| compound | system | theory | remark | result |
|---|---|---|---|---|
| InGaZnO4 (amorphous, 6.9 surface OH per nm²) | C atom (bonded to 3 H and N; one of 2 alike) of intact adsorbed HNMe2, at a coverage of 0.86/nm² | r²SCAN ΔSCF on r²SCAN+rVV10 geometries | not checked against measurements; one small patch, and a learned potential made the glass; the surface is metastable, as it has a lower form | core-level C 1s binding-energy shift (relative to C bonded to 3 H and N in gaseous HNMe2) -0.40 eV; initial-state part of the C 1s shift (relative to C bonded to 3 H and N in gaseous HNMe2) 0.98 eV; final-state (screening) part of the C 1s shift (relative to C bonded to 3 H and N in gaseous HNMe2) -1.38 eV |
| clean IrO2(110) surface | etch step Cl2(g) → 2 Cl (each on 1 Ir) (Cl2 breaking its Cl-Cl bond), 1.20 nm² surface cell | transition-state theory on rev-vdW-DF2//r²SCAN+rVV10 | not checked against measurements; the saddle may be that of another motion | log10 of the rate constant of crossing the barrier in s⁻¹ (from the adsorbed state, 25 °C) 11.6; log10 of the rate constant of crossing the barrier in s⁻¹ (from the adsorbed state, 250 °C) 11.9; log10 of the rate constant of crossing the barrier in s⁻¹ (from the adsorbed state, 600 °C) 12.0 |